DFT results

* low quartz (silicon(IV) oxide), Se_O, charge -1, spin 1/2, about C1 symmetry, nucleus: O with 2 Si at 1.61 to 1.62 Å, 4.97 Å from the atom with the most spin: PBEsol on HSE06 geometries (remark: this charge is never the stable one) isotropic ¹⁷O hyperfine constant A_iso -18.7 MHz, ¹⁷O anisotropic hfi parameter (A∥ − a)/2 -1.18 MHz, ¹⁷O NQCC -5.49 MHz, site spin magnetisation (Voronoi-cell integration) 0.019 electrons